With hybrid DFT (HSE06), we obtain for Li2AgAsSe2S2 (space group Fmm2) a hole effective mass (harmonic mean over directions) of 1.156 mₑ and a mixing energy relative to Li2AgAsS4 and Li2AgAsSe4 in the I-42m structure of 4.311 meV atom⁻¹.
Calculations on AgPdZnSi2 (space group C2) with DFT-PBEsol yield a near-Fermi-level density of states (DOS, window half-width ≈ 0.4 eV) of 0.273 states/eV per atom, a shear modulus (VRH average) of 37.14 GPa, a Young's modulus (Voigt–Reuss–Hill average) of 100.5 GPa, a Poisson's ratio ν_H in the Hill approximation of 0.352, a v_L (polycrystal) of 4.915 km/s and a polycrystalline transverse sound velocity of 2.346 km/s.
With hybrid DFT (HSE06), we obtain for a neutral Nb antisite on the Mo site (site 2 of 5) in Nb3Mo5CN7 (space group Pm) (cell size N_atoms = 32) a near-Fermi-level density of states (DOS, window half-width ≈ 0.4 eV) of 0.226 states/eV per atom.
Calculations on a substitutional Ni impurity at the Pt site (site 3 of 3) in Pt5Au (space group P4/mmm) (5% Ni doping) with DFT (LDA) yield a total magnetic moment per cell of 0.005 μ_B and a max. atomic spin moment m_s of 0.003 μ_B.
Calculations on ordered Mg0.125Zn0.875S0.5Se0.5 (space group P3m1) with DFT-PBEsol yield a heat of formation of -0.81 eV atom⁻¹.
Calculations on the (100) surface plane of Pb3SSeTe (space group C2/m) (13.0 Å slab) with HISS yield a computed E_gap of 1.25 eV.
Calculations on a neutral Co antisite on the Mo site in MoCo2Al (space group Fm-3m) (cell size N_atoms = 32) with DFT-PBEsol (remark: doubtful) yield a total magnetic moment per cell of 22.4 μ_B.
With DFT-PBEsol, we obtain for Cu3SbTe4 (space group I-42m) a heat of formation of -0.01 eV atom⁻¹.
Calculations on a neutral Ga antisite on the Sc site (14-fold site) in Sc5Ga2Si (space group Fmmm) (cell size N_atoms = 32) with DFT (r2SCAN) yield a mean outward NN displacement Δr around the defect of -0.022 Å and a maximum host-atom displacement Δr_max of 0.084 Å.
With r²SCAN+rVV10, we obtain for Sr2TcO4 (space group I4/mmm) a near-Fermi-level density of states (DOS, window half-width ≈ 0.2 eV) of 0.309 states/eV per atom.
With MS-B86bl, we obtain for Rh2Pt (space group P-3m1) a near-Fermi-level density of states (DOS, window half-width ≈ 0.4 eV) of 1.452 states/eV per atom.
With r²SCAN+D3(BJ), we obtain for a sheet of ordered MoSe1.5Te0.5 (space group C2/m) (1L) (remark: doubtful) a CBM depth below vacuum of 4.18 eV.
Calculations on a neutral I vacancy in Ag4Br3I (space group I-42m) (32-atom cell) with RS-DDH (remark: doubtful) yield a total magnetic moment per cell of 1 μ_B.
Calculations on Zr2Ti3CrN6 (space group Amm2) with DFT (r2SCAN) yield a near-Fermi-level density of states (DOS, window half-width ≈ 0.4 eV) of 0.357 states/eV per atom, a DOS spin polarization near E_F of -2.84 % and a max. atomic spin moment m_s of 2.852 μ_B.
Calculations on the (010) surface plane of GaAl2PSb2 (space group Cm) (10.5 Å slab) with DFT-PBEsol yield an ionization energy of 4.99 eV.
Calculations on Hf5ZrRuS (space group P1) with PET-OMat-S (machine-learned potential) yield a polycrystalline transverse sound velocity of 2.055 km/s and an elastic-constant Debye temperature T_D of 250.4 K.